{"compound": "HfNbCrN3", "space_group": "P3m1", "system": "neutral Hf vacancy, 24-atom cell", "method": "GGA-PBE", "remark": "doubtful: the cells may differ in a second way, such as a distortion that only some of them made, so their differences needn't come from the stated change", "mean outward displacement of first-shell atoms from the defect site [Å]": 0.122, "largest displacement magnitude among host-lattice atoms [Å]": 0.405}
{"compound": "cubic germanium telluride", "system": "(100) surface plane, 18.0 Å film", "observed": "bulk GeTe (amorphous): optical gap = 0.7 eV (amorphous)", "method": "RPBE", "remark": "doubtful: the cells may differ in a second way, such as a distortion that only some of them made, so their differences needn't come from the stated change", "theoretical electronic band gap [eV]": 0.47}